Calculated properties

Q: What does r2SCAN+rVV10 give for a surface Si atom (bonded to 4 Ni and Si, and to Zn of the adsorbate; 0.2 Å above the adsorbate-free surface's top heavy atom; one of 2 alike) beside reacted ZnEt2 (split into C2H5Zn (on Ni and Si) and C2H5 (on Si)) on bare NiSi(010), in the setting Pnma, whose b is the shortest axis (coverage 0.44 per nm²) (remark: the thin slab distorts; the surface is metastable, as it has a lower form; other products may be lower)?
A: The d_min(Si–Ni) is 2.26 Å, the max. Si-Ni bond distance is 2.51 Å, the bond length d(Si-Si) is 2.51 Å and the surface–adsorbate Si–Zn bond length is 2.37 Å.